DFT results

Task: estimate the r2SCAN+rVV10 result for a free-standing (101) film of 6 cation layers cut from tetragonal (P42/nmc) ZrO2 (indexed on a 3.6 × 3.6 × 5.2 Å cell, bare, doped with 1 Ta for Zr and 1 N for O per 45 Å² cell, dopants in the middle layers) (remark: not checked against measurements).
Answer: solution energy (taking up monoclinic TaON and giving off monoclinic ZrO2) 0.667 eV per Ta and magnitude of the change on doping in the vacuum-level step 0.10 eV